First-principles data

Q: What does PBE0 give for Ba7SrCaSi12O15(CN2)6N8 [P1] (remark: without LO-TO splitting)?
A: The maximum zone-center phonon frequency (no LO-TO splitting) is 2308 cm^-1.